Simulation summary

| compound | symmetry | method | net magnetization [μB/atom] |
|---|---|---|---|
| hafnium zirconium carbide HfZr4C4 | C2/m | r²SCAN | 0.00 |
| calcium bismuth oxide Ca4Bi2O9 | P-3c1 | HSE06 | 0.00 |
| A-site-ordered perovskite LaCu3Cr4O12 | - | r2SCAN+U | 0.00 |
| RbRuF6 | R-3m | r²SCAN | 0.00 |
| cadmium bromide Cd3Br2 | Fddd | r2SCAN+D4 | 0.00 |
| Th2IrAu | R-3m | r²SCAN | 0.00 |
| strontium yttrium scandium telluride SrYScTe4 | P2/m | r2SCAN+rVV10 | 0.00 |
| Y2Fe2Si2C | C2/m | r²SCAN | 0.00 |